First-principles data

Formula  Space group  Theory  Result
rhombohedral CuNi$_{2}$Ca  #166  r²SCAN  elastic constant (C11) 175 GPa; elastic constant (C12) 84.9 GPa; elastic constant (C13) 68.9 GPa; elastic constant (C33) 194 GPa; elastic constant (C44) 45.0 GPa; elastic constant (C14) 7.0 GPa
tetragonal Cu$_{4}$PtSc$_{5}$  #123  r²SCAN  elastic constant (C11) 151 GPa; elastic constant (C12) 83.8 GPa; elastic constant (C13) 77.4 GPa; elastic constant (C33) 158 GPa; elastic constant (C44) 51.7 GPa; elastic constant (C66) 53.4 GPa